formula  space group  system  method  frequency of the lowest Γ-point optical mode (negative values denote imaginary frequencies) [1/cm]
GeF4  I-43m  -  r2SCAN+D3(BJ)  138.3
RbLiWO4  I-4  -1.2% uniaxial strain along [001]  hybrid DFT (HSE06)  63.35
Y3Ru2In  P4/mmm  +2% biaxial strain in the (110) plane, other dimensions held  DFT (r2SCAN)  58.69
Ni3Sn  P63/mmc  -2.4% uniaxial strain along [1-100]  DFT (r2SCAN)  103.0